Simulation summary

formula & case & theory & remark & defect-induced initial-state O 1s core-level shift for one atom 2.6 Å from the defect center [eV] & defect-induced O 1s XPS binding energy shift in the initial-state approximation for an atom located 2.8 Å from the center of the defect, ranked 3rd of the 3 types there in descending order of value [eV] & initial-state O 1s core-level shift (CLS) in binding energy due to the defect for a single atom at 2.8 Å from its centre (2nd highest in value of 3 inequivalent sites there) [eV] & defect-induced O 1s XPS binding energy shift in the initial-state approximation for the one atom of the highest-valued of 3 types located 2.8 Å from the center of the defect [eV] & defect-induced initial-state Ga 2p core-level shift for one atom 3.0 Å from the defect center [eV] & defect-induced initial-state In 3d core-level shift for one atom 3.2 Å from the defect center [eV] \\
\hline
amorphous InGaZnO$_4$ with an amorphous SiO$_2$ overlayer (model #2) & O vacancy with 2 N in place of 2 O beside it (charge +5; spin moment 1 μB; 4.0 Å into the amorphous InGaZnO4 from the interface; nearest its centre are N at 1.0 Å, N at 1.0 Å and O at 2.6 Å) in a stack & PBEsol on HSE06 geometries & atoms' shifts narrowly missed their lab check; one small model of the interface; includes a wider rearrangement of the stack; an unsure alignment; atoms move off their sites; the defect has rebonded away from its first site & 1.62 & 0.41 & 0.47 & 0.63 & 1.06 & 1.15 \\